Computed values

## monoclinic ordered GaP$_{0.125}$As$_{0.875}$ in Cm, No. 8, [001]–[010] shear strain: +3.6%
HSE06@PBE results
calculated minimum vertical band gap: 0.871 eV

## AlPO4 in P63mc, +1.2% biaxial strain in the (0001) plane
HSE06@PBE results
calculated minimum vertical band gap: 7.029 eV

## cubic PTO
PBE0 results
calculated minimum vertical band gap: 3.474 eV

## trigonal Mg$_3$SSe$_2$ in P3m1, No. 156
GW (G0W0 from PBE) results
calculated minimum vertical band gap: 3.952 eV

## trigonal ScCu$_2$InO$_4$ in P$\bar{3}$m1, No. 164, ε_[1$\bar{1}$00] = -1%, uniaxial
PBE results
calculated minimum vertical band gap: 0.975 eV

## rhombohedral Cd$_3$BeS$_3$Se in R3m, No. 160, [1$\bar{1}$00]–[11$\bar{2}$0] shear strain: +1.5%
HSE06@PBE results
calculated minimum vertical band gap: 2.381 eV

## tetragonal Cd$_3$SeTe$_2$ in I$\bar{4}$m2, No. 119, ε$_{biax}$ = -0.8% in the (001) plane
PBE0@PBE results
remark: doubtful: the k-mesh, or the interpolation on it, may be too coarse
calculated minimum vertical band gap: 1.987 eV

## monoclinic AlGa$_5$As$_6$ in Cm, No. 8
PBE results
calculated minimum vertical band gap: 0.384 eV